Simulation summary

Mg3BN3 (P6_3/mmc, No. 194) by r2SCAN -> electronic permittivity 3.83, ionic permittivity 4.89, refractive index 1.96, birefringence 0.221, reflectance below the gap 0.105, electronic polarisability 10.0 Å³ per formula unit
Ba2Ti4O9F2 (C2/m) by r2SCAN -> electronic permittivity 4.74, ionic permittivity 35.4, refractive index 2.18, birefringence 0.112, reflectance below the gap 0.137, electronic polarisability 28.7 Å³ per formula unit
Mn2ZrWO8 (Cmmm) by r2SCAN+U and HSE06 -> electronic permittivity 5.19, ionic permittivity 23.5, refractive index 2.28, birefringence 0.446, reflectance below the gap 0.152, electronic polarisability 19.3 Å³ per formula unit
C14H24FeKN8 (I4/m, No. 87) by HSE06 -> electronic permittivity 2.49, refractive index 1.58, birefringence 0.004, reflectance below the gap 0.050, electronic polarisability 35.5 Å³ per formula unit
NaHgCl3 (Pnma) by r2SCAN and r2SCAN+rVV10 (remark: has imaginary modes) -> electronic permittivity 3.07, refractive index 1.75, birefringence 0.081, reflectance below the gap 0.075, electronic polarisability 12.6 Å³ per formula unit, highest polar longitudinal frequency 346 cm-1
Ca2La3Sb3O14 (R-3m, No. 166) by HSE06 -> electronic permittivity 3.74, refractive index 1.93, birefringence 0.025, reflectance below the gap 0.101, electronic polarisability 34.8 Å³ per formula unit
Ag2Ga2TeS3 (C2, No. 5) by r2SCAN -> electronic permittivity 7.09, ionic permittivity 3.00, refractive index 2.66, birefringence 0.098, reflectance below the gap 0.206, electronic polarisability 30.1 Å³ per formula unit
CdS (R3m, No. 160) by r2SCAN and r2SCAN+rVV10 -> electronic permittivity 5.42, ionic permittivity 3.34, refractive index 2.33, birefringence 0.009, reflectance below the gap 0.159, electronic polarisability 7.12 Å³ per formula unit [observed: CdS (P63mc): electronic permittivity 5.26, refractive index 2.32, size of the birefringence 0.023 (cadmium yellow pigment)]